Formula	Case	Theory	Remark	EB(Co 2p3/2) (EF = 0, calibrated to one experimental line) [eV]
bare CoSi2(111), ending in a Si-Co-Si trilayer	surface Co atom (bonded to H and 7 Si; 0.6 Å below the adsorbate-free surface's top heavy atom) beside reacted SiH2(NHtBu)2 (split into C8H21N2Si (on Co and Si) and H (on Co and Si)), coverage 0.91 per nm²	r2SCAN ΔSCF on r2SCAN+rVV10 geometries	its lab check passed, but had no case like this; its calibration, in a metal, may not carry over; other products may be lower	778.49
bare Co(0001)	surface Co atom (bonded to 9 Co, and to 2 C of the adsorbate; 0.1 Å above the adsorbate-free surface's top heavy atom) beside intact adsorbed hexafluorobutadiene, coverage 1.19 per nm²	RPBE ΔSCF on r2SCAN+rVV10 geometries	its lab check passed, but had no case like this; its calibration, in a metal, may not carry over; about the mean of a spin-split line	778.45